DFT results

Calculations on initially bare bixbyite In2O3(111), after replacing 3.4 O per nm² by S (in-plane supercell area: 1.78 nm2) with r2SCAN+rVV10 (remark: from a provisional projection) yield a bond-averaged S-In ICOHP for added S atoms with In coordination number 3 of -4.21 eV and an average S–In ICOBI of added S atoms coordinated to 3 In of 0.66.